am-SiO2 with a surface OH concentration of 4.1 per nm², intact adsorbed MeCHO, surface coverage 0.69 nm⁻²; r2SCAN on r2SCAN+rVV10 geometries (remark: one small patch, and a learned potential made the glass; the surface is metastable, as it has a lower form; at best metastable, as a reacted form is lower); ΔE_vac relative to the adsorbate-free surface: 0.18 eV
bare alpha-Al2O3 (0001), intact adsorbed trisilylamine, surface coverage 0.73 nm⁻²; r2SCAN on r2SCAN+rVV10 geometries (remark: at best metastable, as a reacted form is lower); ΔE_vac relative to the adsorbate-free surface: -0.03 eV
am-HfO2 with a surface OH concentration of 6.7 per nm², intact adsorbed SiHMe3, surface coverage 0.84 nm⁻²; r2SCAN on r2SCAN+rVV10 geometries (remark: one small patch, and a learned potential made the glass); ΔE_vac relative to the adsorbate-free surface: -0.30 eV
am-InGaZnO4 with a surface OH concentration of 6.9 per nm², adsorbed product of the step O-H* + Hf(NMe2)4 → O-Hf(NMe2)3* + HNMe2, surface coverage 0.86 nm⁻²; r2SCAN on r2SCAN+rVV10 geometries (remark: one small patch, and a learned potential made the glass; the surface is metastable, as it has a lower form; the product may have lower forms); ΔE_vac relative to the adsorbate-free surface: -0.32 eV
Si(100)-(2×1), with one H on each dimer atom, adsorbed product of the step Si-H* + Si(nPr)(OMe)3 → Si-Si(nPr)(OMe)2* + MeOH, coverage 0.85 per nm²; r2SCAN on r2SCAN+rVV10 geometries (remark: the product may have lower forms); ΔE_vac relative to the adsorbate-free surface: -0.36 eV
β-Si3N4(0001) (6.0 NH2/nm², 6.0 NH/nm²), reacted ClF3 (split into ClF2 (with no bond to the surface) and F (on N)), surface coverage 0.67 nm⁻²; r2SCAN on r2SCAN+rVV10 geometries (remark: other products may be lower); ΔE_vac relative to the adsorbate-free surface: 1.29 eV